Simulation summary

Compound & Space group & Functional & Average volume per atom [Å3/atom] \\
\hline
MgCdSn2O6 & Pm & HSE06 & 14.1 \\